MACE-MPA-0 (machine-learned potential) run on LuYAl2O6 (Imm2) finished: frequency of the lowest Γ-point optical mode (negative values denote imaginary frequencies) = 64.24 cm^-1